Computed values

Q: What does PBEsol + Boltzmann transport with a constant relaxation time give for Cu9 La1 Mg2 (No. 194) (structure optimized with r2SCAN) (remark: the same calculation in r2SCAN missed its lab check on Hall coefficients for a constant mean free path)?
A: The weak-field ordinary Hall coefficient at 295 K with the magnetic field along the a axis is 3.88 ×10⁻¹⁰ m³/C, the normal Hall coefficient at 295 K in a weak magnetic field parallel to c (negative for n-type conduction) is -4.31 ×10⁻¹⁰ m³/C and the ordinary ⟨R_H⟩ (295 K, B → 0, orientation average) is 1.15 ×10⁻¹⁰ m³/C.

Q: What does HSE06 + Boltzmann transport with a constant relaxation time give for B4 Ni1 Y1 (No. 139) (structure optimized with r2SCAN) (remark: the same calculation in r2SCAN missed its lab check on Hall coefficients for a constant mean free path; a component's sign depends on the scattering that is assumed)?
A: The weak-field ordinary Hall coefficient at 295 K with the magnetic field along the a axis is 1.55 ×10⁻¹⁰ m³/C, the normal Hall coefficient at 295 K in a weak magnetic field parallel to c (negative for n-type conduction) is -14.2 ×10⁻¹⁰ m³/C and the ordinary ⟨R_H⟩ (295 K, B → 0, orientation average) is -3.69 ×10⁻¹⁰ m³/C.

Task: estimate the r2SCAN + Boltzmann transport with a constant relaxation time result for CsCl-type TiBe (structure optimized with r2SCAN) (remark: this method missed its lab check on Hall coefficients for a constant mean free path).
Answer: weak-field ordinary Hall coefficient at 295 K 6.80 ×10⁻¹⁰ m³/C

Q: What does r2SCAN + spin-orbit coupling + Boltzmann transport with a constant relaxation time give for cubic Laves phase LaOs2 (structure optimized with r2SCAN) (remark: the same calculation in r2SCAN missed its lab check on Hall coefficients for a constant mean free path)?
A: The weak-field ordinary Hall coefficient at 295 K is 0.249 ×10⁻¹⁰ m³/C.

Task: estimate the HSE06 + Boltzmann transport with a constant mean free path result for LaPt2Ge2 (P4/nmm) (r2SCAN structure) (remark: the same calculation in r2SCAN missed its lab check; so anisotropic that a polycrystal's value can lie far from the mean).
Answer: weak-field ordinary Hall coefficient at 295 K with the magnetic field along the a axis 2.61 ×10⁻¹⁰ m³/C, normal Hall coefficient at 295 K in a weak magnetic field parallel to c (negative for n-type conduction) -1.14 ×10⁻¹⁰ m³/C and ordinary ⟨R_H⟩ (295 K, B → 0, orientation average) 1.36 ×10⁻¹⁰ m³/C

Q: What does LAK + Boltzmann transport with a constant relaxation time give for CsCl-type PdCu (structure optimized with r2SCAN) (remark: the same calculation in r2SCAN missed its lab check on Hall coefficients for a constant mean free path; the mean Hall coefficient's sign depends on the scattering that is assumed)?
A: The weak-field ordinary Hall coefficient at 295 K is -1.26 ×10⁻¹⁰ m³/C.

Task: estimate the LAK + Boltzmann transport with a constant mean free path result for Ba1 Pt1 Si3 (No. 107) (structure optimized with r2SCAN) (remark: the same calculation in r2SCAN missed its lab check).
Answer: weak-field ordinary Hall coefficient at 295 K with the magnetic field along the a axis 0.820 ×10⁻¹⁰ m³/C, normal Hall coefficient at 295 K in a weak magnetic field parallel to c (negative for n-type conduction) 3.43 ×10⁻¹⁰ m³/C and ordinary ⟨R_H⟩ (295 K, B → 0, orientation average) 1.69 ×10⁻¹⁰ m³/C

Q: What does HSE06 + Boltzmann transport with a constant mean free path give for Cu2 Lu1 (No. 74) (r2SCAN-relaxed structure, a < b < c) (remark: the same calculation in r2SCAN missed its lab check)?
A: The weak-field ordinary Hall coefficient at 295 K with the magnetic field along the a axis is -0.850 ×10⁻¹⁰ m³/C, the ordinary R_H (B ∥ b, B → 0, 295 K) is 0.780 ×10⁻¹⁰ m³/C, the normal Hall coefficient at 295 K in a weak magnetic field parallel to c (negative for n-type conduction) is 1.52 ×10⁻¹⁰ m³/C and the ordinary ⟨R_H⟩ (295 K, B → 0, orientation average) is 0.482 ×10⁻¹⁰ m³/C.

Q: What does r2SCAN + spin-orbit coupling + Boltzmann transport with a constant mean free path give for SrCuP (P63/mmc) (r2SCAN structure) (remark: the same calculation in r2SCAN missed its lab check; its Fermi surface is small, so slight doping could change this greatly; it has a gap, or nearly one, in some functional, so may be no metal; the mean Hall coefficient's sign depends on the scattering that is assumed; so anisotropic that a polycrystal's value can lie far from the mean)?
A: The weak-field ordinary Hall coefficient at 295 K with the magnetic field along the a axis is -80.8 ×10⁻¹⁰ m³/C, the normal Hall coefficient at 295 K in a weak magnetic field parallel to c (negative for n-type conduction) is 105 ×10⁻¹⁰ m³/C and the ordinary ⟨R_H⟩ (295 K, B → 0, orientation average) is -19.0 ×10⁻¹⁰ m³/C.

Task: estimate the PBEsol + Boltzmann transport with a constant relaxation time result for Ca4In2N (I41/amd) (r2SCAN structure) (remark: the same calculation in r2SCAN missed its lab check on Hall coefficients for a constant mean free path; so anisotropic that a polycrystal's value can lie far from the mean).
Answer: weak-field ordinary Hall coefficient at 295 K with the magnetic field along the a axis 14.9 ×10⁻¹⁰ m³/C, normal Hall coefficient at 295 K in a weak magnetic field parallel to c (negative for n-type conduction) 2.91 ×10⁻¹⁰ m³/C and ordinary ⟨R_H⟩ (295 K, B → 0, orientation average) 10.9 ×10⁻¹⁰ m³/C

Task: estimate the LAK + Boltzmann transport with a constant relaxation time result for CsCl-type LaTl (No. 221) (structure optimized with r2SCAN) (remark: the same calculation in r2SCAN missed its lab check on Hall coefficients for a constant mean free path; the mean Hall coefficient's sign depends on the scattering that is assumed).
Answer: weak-field ordinary Hall coefficient at 295 K -9.51 ×10⁻¹⁰ m³/C

Task: estimate the r2SCAN + Boltzmann transport with a constant mean free path result for Mg5Ga2 (Ibam) (r2SCAN structure, axes c < a < b) (remark: this method missed its lab check; the mean Hall coefficient's sign depends on the scattering that is assumed; the bands' parts of the mean Hall coefficient nearly cancel, so unequal scattering could change even its sign).
Answer: weak-field ordinary Hall coefficient at 295 K with the magnetic field along the a axis -0.407 ×10⁻¹⁰ m³/C, ordinary R_H (B ∥ b, B → 0, 295 K) -0.495 ×10⁻¹⁰ m³/C, normal Hall coefficient at 295 K in a weak magnetic field parallel to c (negative for n-type conduction) 1.05 ×10⁻¹⁰ m³/C and ordinary ⟨R_H⟩ (295 K, B → 0, orientation average) 0.051 ×10⁻¹⁰ m³/C

Task: estimate the LAK + Boltzmann transport with a constant mean free path result for Ba7Al13 (P-3m1) (r2SCAN structure) (remark: the same calculation in r2SCAN missed its lab check; a component's sign depends on the scattering that is assumed; so anisotropic that a polycrystal's value can lie far from the mean).
Answer: weak-field ordinary Hall coefficient at 295 K with the magnetic field along the a axis 4.37 ×10⁻¹⁰ m³/C, normal Hall coefficient at 295 K in a weak magnetic field parallel to c (negative for n-type conduction) 2.83 ×10⁻¹⁰ m³/C and ordinary ⟨R_H⟩ (295 K, B → 0, orientation average) 3.85 ×10⁻¹⁰ m³/C

Task: estimate the PBEsol + Boltzmann transport with a constant mean free path result for MoSi2-type TaNi2 (structure optimized with r2SCAN) (remark: the same calculation in r2SCAN missed its lab check; the lattice has imaginary phonons at 295 K in one or more functionals).
Answer: weak-field ordinary Hall coefficient at 295 K with the magnetic field along the a axis 0.784 ×10⁻¹⁰ m³/C, normal Hall coefficient at 295 K in a weak magnetic field parallel to c (negative for n-type conduction) 1.30 ×10⁻¹⁰ m³/C and ordinary ⟨R_H⟩ (295 K, B → 0, orientation average) 0.957 ×10⁻¹⁰ m³/C

Task: estimate the HSE06 + Boltzmann transport with a constant relaxation time result for Cu2 Zn1 Zr3 (No. 227) (structure optimized with r2SCAN) (remark: the same calculation in r2SCAN missed its lab check on Hall coefficients for a constant mean free path).
Answer: weak-field ordinary Hall coefficient at 295 K -1.94 ×10⁻¹⁰ m³/C

Q: What does HSE06 + Boltzmann transport with a constant relaxation time give for Al4 Ba3 Pt4 (No. 63) (structure optimized with r2SCAN, axes chosen so that c > a > b) (remark: the same calculation in r2SCAN missed its lab check on Hall coefficients for a constant mean free path)?
A: The weak-field ordinary Hall coefficient at 295 K with the magnetic field along the a axis is -8.46 ×10⁻¹⁰ m³/C, the ordinary R_H (B ∥ b, B → 0, 295 K) is -10.1 ×10⁻¹⁰ m³/C, the normal Hall coefficient at 295 K in a weak magnetic field parallel to c (negative for n-type conduction) is 1.42 ×10⁻¹⁰ m³/C and the ordinary ⟨R_H⟩ (295 K, B → 0, orientation average) is -5.71 ×10⁻¹⁰ m³/C.